Computed values

## SrPb$_4$Se$_2$S$_3$ [Immm, No. 71]
LDA results
remark: doubtful: it includes the strain energy of another functional's geometry
mixing enthalpy with respect to Immm SrPb$_4$Se$_5$ and Immm SrPb$_4$S$_5$: 15.56 meV per atom

## ScTi$_2$Co$_3$(110) surface [P4/mmm, No. 123], 8.4 Å thin film
r²SCAN+rVV10 results
remark: doubtful
E$_{vac}$ − E$_F$: 4.20 eV

## RhNiCuZn [F-43m, No. 216]
MACE-MPA-0 (machine-learned potential) results
Hill shear modulus: 42.45 GPa
E$_{VRH}$: 117.3 GPa
second-order elastic constant C$_{11}$: 177.3 GPa
second-order elastic constant C$_{12}$: 158.3 GPa
second-order elastic constant C$_{44}$: 100.6 GPa
VRH Poisson's ratio: 0.381

## Mg$_3$IrAu$_2$(110) surface [P4/mmm, No. 123], 11.0 Å thin film
optB86b-vdW results
remark: doubtful: it includes the strain energy of another functional's geometry
surface energy σ: 1.41 J/m²

## TaIr$_2$ [I4$_1$/amd, No. 141]
vdW-DF-cx results
remark: doubtful: it includes the strain energy of another functional's geometry
formation energy from the elements: -0.66 eV per atom

## Pt2AuZn6 [C2/m], (010) surface, 5.7 Å film
r2SCAN results
nearest-neighbor distance averaged over all atoms: 2.611 Å
vertical distance between the film's topmost and bottommost nuclei: 3.977 Å
minimum distance between any two atoms: 2.572 Å

## Sr$_2$AgBi(110) surface [Fm-3m, No. 225], 8.4 Å thin film
MACE-MPA-0 (machine-learned potential) results
surface energy σ: 0.45 J/m²

## TiTaNbMo$_5$ [Immm, No. 71]
SG4 results
remark: doubtful: it includes the strain energy of another functional's geometry
mixing enthalpy with respect to I4/mmm TiTa$_2$Mo$_5$ and I4/mmm TiNb$_2$Mo$_5$: 0.200 meV per atom

## Cs$_2$NaFeCl$_6$ (cesium sodium iron chloride) [I4/mmm, No. 139], Br$_{Cl}$ center, substituted fraction x = 1/18
PET-OMat-S (machine-learned potential) results
substitution energy: 0.53 eV

## CsYCdBr6 [P312]
PET-OMAD-S (machine-learned potential) results
remark: without LO-TO splitting
highest-frequency Γ mode without LO–TO splitting: 201 cm-1

## Pt4CuAgGa2 [Cmmm]
r2SCAN results
N(E) within ~0.4 eV of E$_F$: 0.247 states/eV per atom
mixing enthalpy with respect to I4/mmm Pt$_2$CuGa and I4/mmm Pt$_2$AgGa: 11.81 meV per atom

## KMgCuS$_2$ [P-1, No. 2], As$_{S}$ center, substituted fraction x = 1/12
PBEsol results
remark: doubtful: it relaxed to a cell whose proportions differ from the given one's by over 8%
total spin moment per cell: 1 μB
largest local spin magnetic moment μ$_{spin}$: 0.185 μB

## Y2Ni2Sn, (100) film, about 7 Å thick (on the ordered crystal's own axes), with Pt for the outermost Ni
PBEsol results
nearest-neighbor distance averaged over all atoms: 2.700 Å
vertical height h between the lowest and highest atoms: 5.979 Å
nearest-neighbor distance between a substituted site and the rest of the film: 2.613 Å

## Cd7ZnS5Se3 [P3m1], neutral Cd vacancy (site 3 of 7), 48-atom cell
r²SCAN+rVV10 results
remark: doubtful: the moment doesn't fit the electron count, so bands are partly filled on this k-mesh
total spin moment per cell: 0.812 μB
largest local spin magnetic moment μ$_{spin}$: 0.150 μB

## V$_5$Sb$_4$ [I4/m, No. 87], Nb$_{V}$ center (12-fold site), substituted fraction x = 1/15
PET-MAD-S 1.6 (machine-learned potential) results
substitution energy: -0.28 eV

## TlFeF$_6$ [R-3, No. 148]
r2SCAN results
calculated largest energy gap near the Fermi level: 2.049 eV
calculated electronic gap between occupied and empty levels: 2.049 eV

## Cd$_3$STe$_2$ [Imm2, No. 44], Br$_{S}$ center, substituted fraction x = 1/5
SevenNet-0 (machine-learned potential) results
substitution energy: -0.42 eV

## K$_2$MnGeF$_6$ [R-3, No. 148], Al$_{Ge}$ center, substituted fraction x = 1/4
r²SCAN+rVV10 results
remark: doubtful
total spin moment per cell: 21 μB

## Pb2ZrNbO6 [R3m], Ga substituting for Pb (site 1 of 2), 1 in 8
optB88-vdW results
N(E) within ~0.4 eV of E$_F$: 0.305 states/eV per atom

## Co$_2$PtNi$_2$Al$_5$ [P4mm, No. 99], neutral Al$_{Ni}$ center (site 1 of 2), 40 atoms per supercell
LDA results
N(E) within ~0.4 eV of E$_F$: 0.452 states/eV per atom

## MnCoGa(110) surface [I4mm, No. 107], 6.3 Å thin film
HSE06 results
remark: doubtful: it includes the strain energy of another functional's geometry
surface energy σ: 1.41 J/m²

## Rh$_4$PtGa$_5$ [P4/mmm, No. 123], neutral C$_{i}$ center, 40 atoms per supercell
PBEsol results
N(E) within ~0.4 eV of E$_F$: 0.360 states/eV per atom

## FeGaGe [Fddd], (010) surface, 4.3 Å film
PBEsol results
surface energy σ: 1.43 J/m²

## TaNbMoS$_5$Se [P1, No. 1]
rVV10 results
N(E) within ~0.4 eV of E$_F$: 0.634 states/eV per atom
Hill shear modulus: 29.77 GPa
E$_{VRH}$: 75.15 GPa
highest Γ-point phonon frequency of the simulation cell: 370.0 cm-1
mixing enthalpy with respect to Cm Ta$_2$MoS$_5$Se and Cm Nb$_2$MoS$_5$Se: -0.385 meV per atom
VRH Poisson's ratio: 0.262